First-principles data

According to r2SCAN, ordered BaTe₀.₆S₀.₂Se₀.₂ (space group Cm, No. 8) has a heat of formation of -2.21 eV/atom. At the HSE06 level, MoPt₂Se₄Te₂ (space group P3̄m1, No. 164) (remark: doubtful: it includes the strain energy of another functional's geometry) shows a heat of formation of -0.44 eV/atom.